NiPt3Ge4 (nickel platinum germanide) [Pm, No. 6] | DFT (r2SCAN) | reflectivity at 450 nm 51 % | reflectivity at 550 nm 53 % | reflectivity at 633 nm 51 % | reflectivity at 650 nm 51 %
Ca3AgSi3 [C2/m] | DFT (r2SCAN) | reflectivity at 450 nm 46 % | reflectivity at 550 nm 41 % | reflectivity at 633 nm 40 % | reflectivity at 650 nm 39 %
CaCu4Ge2 (calcium copper germanide) [R-3m, No. 166] | DFT (r2SCAN) | reflectivity at 450 nm 34 % | reflectivity at 550 nm 63 % | reflectivity at 633 nm 67 % | reflectivity at 650 nm 67 %
LaYSb [I4/mmm] | r²SCAN+rVV10 | reflectivity at 450 nm 39 % | reflectivity at 550 nm 43 % | reflectivity at 633 nm 49 % | reflectivity at 650 nm 50 %
intermetallic Mg2Pd3Ga2 [C2/m, No. 12] | DFT (r2SCAN) | reflectivity at 450 nm 51 % | reflectivity at 550 nm 54 % | reflectivity at 633 nm 63 % | reflectivity at 650 nm 64 %
LaAuSb2 (lanthanum gold antimonide) [P4/nmm, No. 129] | r²SCAN+rVV10 | reflectivity at 450 nm 55 % | reflectivity at 550 nm 57 % | reflectivity at 633 nm 51 % | reflectivity at 650 nm 50 %
intermetallic V8Mo3 [C2/m, No. 12] | DFT (r2SCAN) | reflectivity at 450 nm 55 % | reflectivity at 550 nm 59 % | reflectivity at 633 nm 60 % | reflectivity at 650 nm 60 %
Hf4CuAlN2 (hafnium copper aluminum nitride) [P-6m2, No. 187] | DFT (r2SCAN) | reflectivity at 450 nm 51 % | reflectivity at 550 nm 45 % | reflectivity at 633 nm 46 % | reflectivity at 650 nm 49 %
Sr2PtAgIn4 [Amm2] | DFT (r2SCAN) | reflectivity at 450 nm 56 % | reflectivity at 550 nm 55 % | reflectivity at 633 nm 54 % | reflectivity at 650 nm 53 %
intermetallic TiIr2Al3 [Pmc2_1, No. 26] | DFT (r2SCAN) | reflectivity at 450 nm 48 % | reflectivity at 550 nm 47 % | reflectivity at 633 nm 49 % | reflectivity at 650 nm 49 %
intermetallic LuAgSn [P6_3mc, No. 186] | DFT (r2SCAN) | reflectivity at 450 nm 48 % | reflectivity at 550 nm 57 % | reflectivity at 633 nm 58 % | reflectivity at 650 nm 57 %
La2YSnN (lanthanum yttrium tin nitride) [P4/mmm, No. 123] | r²SCAN+rVV10 | reflectivity at 450 nm 43 % | reflectivity at 550 nm 39 % | reflectivity at 633 nm 36 % | reflectivity at 650 nm 35 %
intermetallic VFeNi2 [P4/mmm, No. 123] | DFT (r2SCAN) | reflectivity at 450 nm 63 % | reflectivity at 550 nm 67 % | reflectivity at 633 nm 65 % | reflectivity at 650 nm 66 %
Zr2Ni2Ge (zirconium nickel germanide) [P4/mbm, No. 127] | DFT (r2SCAN) | reflectivity at 450 nm 54 % | reflectivity at 550 nm 55 % | reflectivity at 633 nm 54 % | reflectivity at 650 nm 55 %
intermetallic TbNiGa4 [Cmcm, No. 63] | DFT (r2SCAN) | reflectivity at 450 nm 60 % | reflectivity at 550 nm 59 % | reflectivity at 633 nm 61 % | reflectivity at 650 nm 61 %
intermetallic La3Y2Ir2 [C2/m, No. 12] | DFT (r2SCAN) | reflectivity at 450 nm 44 % | reflectivity at 550 nm 50 % | reflectivity at 633 nm 54 % | reflectivity at 650 nm 56 %
intermetallic MgIr5Zn6 [Immm, No. 71] | DFT (r2SCAN) | reflectivity at 450 nm 51 % | reflectivity at 550 nm 59 % | reflectivity at 633 nm 62 % | reflectivity at 650 nm 61 %
W2AlSi (tungsten aluminum silicide) [P4mm, No. 99] | DFT (r2SCAN) | reflectivity at 450 nm 52 % | reflectivity at 550 nm 50 % | reflectivity at 633 nm 51 % | reflectivity at 650 nm 51 %
PdSnBi [F-43m] | r²SCAN+rVV10 | reflectivity at 450 nm 62 % | reflectivity at 550 nm 66 % | reflectivity at 633 nm 63 % | reflectivity at 650 nm 65 %
intermetallic IrPdPt [P3m1, No. 156] | DFT (r2SCAN) | reflectivity at 450 nm 72 % | reflectivity at 550 nm 77 % | reflectivity at 633 nm 79 % | reflectivity at 650 nm 80 %
Zn2Sn2As3N [C2, No. 5] | DFT (r2SCAN) | reflectivity at 450 nm 34 % | reflectivity at 550 nm 37 % | reflectivity at 633 nm 38 % | reflectivity at 650 nm 39 %
Eu2CdAs2 (europium cadmium arsenide) [Cmc2_1, No. 36] | r²SCAN+rVV10 | reflectivity at 450 nm 38 % | reflectivity at 550 nm 32 % | reflectivity at 633 nm 32 % | reflectivity at 650 nm 31 %
intermetallic LaScZn2Al2 [P-3m1, No. 164] | DFT (r2SCAN) | reflectivity at 450 nm 47 % | reflectivity at 550 nm 52 % | reflectivity at 633 nm 52 % | reflectivity at 650 nm 52 %
CrB-type ScSi | DFT (r2SCAN) | reflectivity at 450 nm 44 % | reflectivity at 550 nm 41 % | reflectivity at 633 nm 41 % | reflectivity at 650 nm 42 %
V4PtGa [Cmc21] | DFT (r2SCAN) | reflectivity at 450 nm 57 % | reflectivity at 550 nm 58 % | reflectivity at 633 nm 60 % | reflectivity at 650 nm 60 %
intermetallic Ni8Ru [I4/mmm, No. 139] | DFT (r2SCAN) | reflectivity at 450 nm 68 % | reflectivity at 550 nm 68 % | reflectivity at 633 nm 70 % | reflectivity at 650 nm 70 %
Ba4YBi3O12 (barium yttrium bismuth oxide) [Im-3m, No. 229] | DFT (r2SCAN) | reflectivity at 450 nm 16 % | reflectivity at 550 nm 16 % | reflectivity at 633 nm 15 % | reflectivity at 650 nm 15 %
AlP3 (aluminum phosphide) [R-3m, No. 166] | DFT (r2SCAN) | reflectivity at 450 nm 52 % | reflectivity at 550 nm 47 % | reflectivity at 633 nm 49 % | reflectivity at 650 nm 49 %
PdVSe5 (palladium vanadium selenide) [Cmcm, No. 63] | r²SCAN+rVV10 | reflectivity at 450 nm 46 % | reflectivity at 550 nm 47 % | reflectivity at 633 nm 50 % | reflectivity at 650 nm 51 %
intermetallic WPd2Pt [P4mm, No. 99] | DFT (r2SCAN) | reflectivity at 450 nm 63 % | reflectivity at 550 nm 62 % | reflectivity at 633 nm 62 % | reflectivity at 650 nm 62 %
Ca2Zn3Ga4Sn [P-4m2] | DFT (r2SCAN) | reflectivity at 450 nm 63 % | reflectivity at 550 nm 58 % | reflectivity at 633 nm 56 % | reflectivity at 650 nm 56 %
intermetallic MgAg6Zn12 [R-3m, No. 166] | DFT (r2SCAN) | reflectivity at 450 nm 76 % | reflectivity at 550 nm 71 % | reflectivity at 633 nm 70 % | reflectivity at 650 nm 70 %